Crystal, Space group, Case, Method, Remark, Result, experiment
rhombohedral GaBNSb, No. 160, -, rev-vdW-DF2, -, DOS within ~0.2 eV of EF 0.141 states/eV per atom, -
CuPt-ordered InGaSb2, R3m, -1.2% biaxial strain in the (0001) plane, PET-OMat-S (machine-learned potential), without LO-TO splitting, highest optical phonon frequency at Γ 196 cm^-1, -
monoclinic NbAlBi, No. 9, -, PET-OMat-S (machine-learned potential), without LO-TO splitting, highest optical phonon frequency at Γ 301 cm^-1, -
monoclinic KNaH2S2, No. 6, "-1.5% biaxial strain in the (001) plane, other dimensions held", HSE06@PBE, -, calculated direct band gap 3.935 eV, -
HfNb2TiO8, Pm, at 2 GPa, r2SCAN meta-GGA, -, volume 11.6 A^3/atom, -
cubic La3AlGe, No. 221, -, DFT (PBE), -, bulk modulus B0 39 GPa, -
HfVO4, Cmmm, +2.25% uniaxial strain along [001], DFT (PBE), -, volume 11.5 A^3/atom, -
rhombohedral Co2AgCu2, No. 166, +2.25% shear strain between [0001] and [1-100], DFT (PBEsol), -, mean nearest-neighbour (NN) spacing 2.470 Å; min. Ag–1NN distance 2.584 Å; distance from silver to the furthest atom in its first coordination sphere 2.778 Å, -
rhombohedral RuCoSi4, No. 166, at 3 GPa, DFT (PBEsol), -, DOS within ~0.2 eV of EF 0.353 states/eV per atom, -
trigonal TaMoS2Se2, No. 156, "+3% biaxial strain in the (0001) plane, other dimensions held", r2SCAN meta-GGA, -, calculated Eg 0.00 eV, -
MoS2, -, "2D slab, +3% uniaxial strain along a shortest lattice vector", REBO (force field), without LO-TO splitting, highest optical phonon frequency at Γ 499 cm^-1, -
tetragonal RuNbN2, No. 123, -, PET-MAD-S 1.6 (machine-learned potential), -, frequency of the lowest Γ-point optical mode (negative values denote imaginary frequencies) -218.3 cm^-1, -
CSiO4, I-4, -, DFT (PBE), -, calculated density 2.659 g/cm3; mean nearest-neighbour (NN) spacing 1.436 Å; a 4.435 Å; cell parameter along the c axis 6.609 Å; average of the 4 shortest interatomic distances from the C site 1.395 Å, -
cubic LiMg2Ag, No. 225, -, vdW-DF-C09, -, bulk modulus B0 49 GPa, -
orthorhombic HgBe4SSe4, No. 44, -, PET-MAD-S 1.6 (machine-learned potential), without LO-TO splitting, highest optical phonon frequency at Γ 588 cm^-1, -
tetragonal WSi2, -, -2.4% uniaxial strain along [001], DFT (PBE), -, a 3.241 Å; cell parameter along the c axis 7.675 Å; calculated density 9.885 g/cm3; mean nearest-neighbour (NN) spacing 2.551 Å; min. W–1NN distance 2.565 Å; distance from tungsten to the furthest atom in its first coordination sphere 2.621 Å, "unstrained WSi2 (tetragonal, I4/mmm): a = 3.212, c = 7.88 Å, density 9.87 g/cm³ (theoretical density)"